When the Y_Hf-C_O complex in ferroelectric orthorhombic HfO2 (charge 0, spin 1/2, on the O site with 4 Hf at a mean 2.18 Å, about C1 symmetry, nucleus: O with 2 Hf at 1.99 to 2.11 Å and 1 Y at 2.26 Å, 2.62 Å from the atom with the most spin) is calculated with HSE06 (remark: the electron may be partly the host's own), the isotropic ¹⁷O hyperfine coupling a is -18.6 MHz, the axial ¹⁷O hyperfine coupling b (A∥ = a + 2b) is -5.53 MHz, the quadrupole coupling eQVzz/h of ¹⁷O is 1.24 MHz, the field-gradient asymmetry η is 0.86, the net spin on the atom (in its Voronoi cell) is 0.037 electrons and the net s spin on the atom (in its PAW sphere) is 0.002 electrons.